According to LDA, LiNa2AgI4 (I-42m) (remark: doubtful: it includes the strain energy of another functional's geometry) has an energy of mixing ΔE_mix (reference states: LiAg3I4 and LiNa3I4, both in space group I-42m) of 7.541 meV atom⁻¹.